[HSE] Cu3InAl2 (space group P4/mmm): cell volume per atom = 14.8 Å3/atom
[HSE] MnFeCo₆B₄ (space group Amm2, orthorhombic): cell volume per atom = 9.1 Å3/atom
[GGA-PBEsol] Lu₂Ni₂Ga (space group Immm, orthorhombic): cell volume per atom = 16.9 Å3/atom
[GGA-PBEsol] Zr2TiAg3Zn3In3 (space group Cmm2): cell volume per atom = 17.8 Å3/atom